Calculated properties

At the r2SCAN + T-matrix and Boltzmann transport level, the Rh$_\text{C}$ defect in 4H-silicon carbide (space group P6$_{3}$mc, no. 186) (4H polytype, quasi-cubic (k) C site, charge +1, no free-carrier scattering, averaged over directions) (remark: this method missed its lab check on dopants that give free carriers; the defect's scattering is probably a little low; rough, as it's largely extrapolated to long waves) shows a lattice thermal conductivity at 300 K (1e21 defects/cm³) of 41.2 W/(m K).
At the r2SCAN + T-matrix and Boltzmann transport level, Al on In's site in zinc-blende InP (space group F-43m) (neutral, 1e20 defects/cm³) (remark: this method missed its lab check) shows a lattice thermal conductivity at 300 K (free paths limited by boundaries to 20 nm) of 3.96 W/(m K), a lattice thermal conductivity at 300 K (free paths limited by boundaries to 100 nm) of 9.15 W/(m K) and a lattice thermal conductivity at 300 K (free paths limited by boundaries to 1000 nm) of 20.0 W/(m K).
At the HSE06 (partly with r2SCAN force constants) + T-matrix and Boltzmann transport level, the Ge$_\text{In}$ defect in hexagonal indium nitride (charge +1, no free-carrier scattering, averaged over directions) (remark: the same calculation in r2SCAN missed its lab check on dopants that give free carriers; the defect's scattering is probably a little low) shows a lattice thermal conductivity at 300 K (1e17 defects/cm³) of 132 W/(m K), a lattice thermal conductivity at 300 K (1e18 defects/cm³) of 130 W/(m K), a lattice thermal conductivity at 300 K (1e19 defects/cm³) of 116 W/(m K), a lattice thermal conductivity at 300 K (1e20 defects/cm³) of 76.8 W/(m K) and a lattice thermal conductivity at 300 K (1e21 defects/cm³) of 34.2 W/(m K).
At the HSE06 (partly with r2SCAN force constants) + T-matrix and Boltzmann transport level, the Zn$_\text{i}$ defect in wurtzite aluminum nitride (neutral, 1e20 defects/cm³) (remark: the same calculation in r2SCAN missed its lab check) shows a lattice thermal conductivity at 300 K (perpendicular to c) of 115 W/(m K) and a lattice thermal conductivity at 300 K (along c) of 105 W/(m K).